Q: What does PBEsol+SOC give for PdCrSe₄ (palladium chromium selenide) in P2/m, No. 10?
A: The net magnetization is 0.42 μ_B/atom.